Computed values

At the optB86b-vdW level, Cu on the Ir site (site 1 of 3) in La2ScIr4Sb3 (C222, no. 21) (substituted fraction x = 1/12) shows a near-Fermi-level density of states (DOS, window half-width ≈ 0.4 eV) of 0.622 states/eV per atom.
According to PBEsol, Au4Cu2Li3 (C2/m, no. 12) has a near-Fermi-level density of states (DOS, window half-width ≈ 0.4 eV) of 0.255 states/eV per atom, a VRH shear modulus G of 35.12 GPa, a VRH Young's modulus of 94.40 GPa, a largest normal-mode wavenumber at the simulation cell's Brillouin-zone center of 411.8 cm^-1, a Poisson's ratio (Voigt–Reuss–Hill average) of 0.344 and a longitudinal wave velocity of the polycrystalline aggregate of 3.506 km s⁻¹.
According to r²SCAN+SOC, a neutral Hf-on-Sc antisite defect in ScHfZr6 (Amm2, no. 38) (32 atoms per supercell) has a near-Fermi-level density of states (DOS, window half-width ≈ 0.4 eV) of 0.875 states/eV per atom.
According to r2SCAN, Ga on the Si site in La2InSi2 (P4/mbm, no. 127) (substituted fraction x = 1/12) has a near-Fermi-level density of states (DOS, window half-width ≈ 0.4 eV) of 0.434 states/eV per atom.
According to HSE06, Pd on the Al site (site 1 of 2) in D022 VAl3 (substituted fraction x = 1/27) has a near-Fermi-level density of states (DOS, window half-width ≈ 0.4 eV) of 0.353 states/eV per atom.
According to SG4, a neutral Ni-site vacancy in La2Ni (C2/m, no. 12) (30 atoms per supercell) has a near-Fermi-level density of states (DOS, window half-width ≈ 0.4 eV) of 1.211 states/eV per atom.
At the N12 level, Ta substituting for Nb in A15 Nb3Sn (Pm-3n) (1 in 24) (remark: doubtful: the cells may differ in a second way, such as a distortion that only some of them made, so their differences needn't come from the stated change) shows a near-Fermi-level density of states (DOS, window half-width ≈ 0.4 eV) of 1.153 states/eV per atom.
At the r2SCAN level, Pt4Pd3 (Immm, no. 71) shows a near-Fermi-level density of states (DOS, window half-width ≈ 0.4 eV) of 1.548 states/eV per atom.
At the r²SCAN+rVV10 level, CrMnO2F2 (Cmmm, no. 65) shows a near-Fermi-level density of states (DOS, window half-width ≈ 0.4 eV) of 0.116 states/eV per atom, a near-EF spin polarization of 100 % and a largest on-site spin moment of 3.481 μB.
At the r2SCAN level, a neutral B interstitial defect in Pt2Cu3 (C2/m, no. 12) (30 atoms per supercell) shows a near-Fermi-level density of states (DOS, window half-width ≈ 0.4 eV) of 0.492 states/eV per atom.
According to r²SCAN+SOC, α-TiAu has a near-Fermi-level density of states (DOS, window half-width ≈ 0.4 eV) of 0.532 states/eV per atom.
According to r2SCAN, Mo on the Pt site in fluorite-type PtAl2 (Fm-3m, no. 225) (substituted fraction x = 1/16) has a near-Fermi-level density of states (DOS, window half-width ≈ 0.4 eV) of 0.383 states/eV per atom.